First-principles data

Task: estimate the r2SCAN+rVV10 result for the reaction C7H18NSi* + H2O → SiMe3(NEt2) + OH* at a full inhibitor layer of (diethylamino)trimethylsilane (bound by SiMe3(NEt2) → SiC7H18N* + ½ H2; 1.9 per nm²) on clean Ru(0001) surface (1.57 nm² supercell).
Answer: zero-point energy correction to the transition-state energy relative to the separated reactants -0.05 eV

Task: estimate the transition-state theory on ωB97M-V//r2SCAN+rVV10 result for the reaction [C4H9S]* + ZnEt2 → Et* + [C4H9S]ZnEt (ZnEt2 = diethylzinc) at a full inhibitor layer of butanethiol (bound by BuSH + OH* → C4H9S* + H2O; 3.3 per nm²) on a-HfO$_2$ (6.7 OH/nm²) (supercell area 1.19 nm², p$_{gas}$ = 10 Pa) (remark: not checked against measurements; from a constrained structure, not a true saddle; in the adsorbed product the ligand only bridges to the surface; one patch of a glass that a learned potential made; the constraint may raise the top; with estimated vibrations).
Answer: log10 of the net turnover frequency in s⁻¹ at 150 °C, neglecting competing reactions -5.0, log10 of the net turnover frequency in s⁻¹ at 250 °C, neglecting competing reactions -3.1 and log10 of the net turnover frequency in s⁻¹ at 350 °C, neglecting competing reactions -1.9

Q: What does transition-state theory on optB88-vdW//r2SCAN+rVV10 give for the reaction MoO2(acac)2 → C10H13MoO6* + H* (by C-H scission, on the surface's metal atoms; MoO2(acac)2 = bis(acetylacetonato)dioxomolybdenum) at a full inhibitor layer of aniline (bound by aniline → C6H6N* + ½ H2; 4.5 per nm²) on bare TiN(100) slab (supercell area 1.78 nm², p$_{gas}$ = 10 Pa) (remark: not checked against measurements; from a constrained structure, not a true saddle; its electronic state is in doubt; the final products' energy is unknown; with estimated vibrations)?
A: The log10 of the net turnover frequency in s⁻¹ at 150 °C, neglecting competing reactions is -35.8, the log10 of the net turnover frequency in s⁻¹ at 250 °C, neglecting competing reactions is -30.1 and the log10 of the net turnover frequency in s⁻¹ at 350 °C, neglecting competing reactions is -26.1.

Task: estimate the ωB97M-V//r2SCAN+rVV10 result for the reaction Mo(CO)6 → Mo(CO)5* + CO at a full inhibitor layer of octylphosphonic acid (bound by OctPO3H2 → OctPO3H2*; 4.5 per nm²) on a-Al$_2$O$_3$ (7.2 OH/nm²) (1.11 nm² supercell) (remark: not checked against measurements; a structure isn't fully relaxed; from a constrained structure, not a true saddle; one patch of a glass that a learned potential made; the reference layer relaxed to a lower form; the slab has a lower form).
Answer: energy of the transition state with respect to the separated reactants 6.05 eV and transition-state energy relative to the adsorbed state 6.63 eV

Q: What does r2SCAN+rVV10 give for the reaction O-H* + Mn(iPr-amd)2 → O-Mn(iPr-amd)* + HiPr-amd (Mn(iPr-amd)2 = bis(N,N'-diisopropylacetamidinato)manganese) on methylated amorphous SiO2 (a model of SiOCH), with 2.8 Si-CH3 and 1.4 OH per nm² (1.45 nm² cell) (remark: not checked against measurements; one patch of a glass that a learned potential made; the slab may have a lower form)?
A: The ΔE, separated reactants → adsorbed products is -1.98 eV, the overall reaction energy, separated reactants to separated products is -0.33 eV and the energy of desorption of the volatile product is 1.65 eV.

Task: estimate the transition-state theory on r2SCAN+rVV10 result for the reaction C6H6N* + H2O → aniline + OH* at a full inhibitor layer of aniline (bound by aniline → C6H6N* + ½ H2; 2.7 per nm²) on clean W(110) surface (supercell area 1.48 nm², p$_{gas}$ = 10 Pa) (remark: this method missed its lab check on layers' densities and losses).
Answer: log10 k in s⁻¹ for the product desorption step at 250 °C -5.4 and log10 of the reactive sticking probability at 250 °C -14.3

Q: What does r2SCAN+rVV10 give for an inhibitor layer of trimethoxy(propyl)silane (bound by Si(nPr)(OMe)3 + H* → SiC5H13O2* + CH4O) on wurtzite-type CoO(0001) surface with a bridging OH coverage of 5.7 nm⁻² (model of the native oxide of Co) (1.40 nm² supercell) (remark: this method missed its lab check on layers' densities and losses)?
A: The differential reaction energy per molecule between coverages of 0 and 0.7 nm⁻² is -0.99 eV.

Task: estimate the transition-state theory on optB88-vdW//r2SCAN+rVV10 result for the reaction Ru(tmm)(CO)3 → Ru(tmm)(CO)2* + CO* (Ru(tmm)(CO)3 = tricarbonyl(trimethylenemethane)ruthenium) at a full inhibitor layer of aniline (bound by aniline → C6H6N* + ½ H2; 3.7 per nm²) on bare Cu(110) (1.08 nm² cell, gas at 10 Pa) (remark: not checked against measurements; from a constrained structure, not a true saddle; with estimated vibrations).
Answer: Arrhenius activation energy at 250 °C, relative to the adsorbed state 1.20 eV, log10 of the surface reaction rate constant relative to the adsorbed state, k in s⁻¹, T = 250 °C 1.0, lg(k$_{rev}$/s⁻¹), T = 250 °C 5.6 and log₁₀ of the forward reaction rate per surface site (s⁻¹) at 250 °C, back reaction ignored -6.1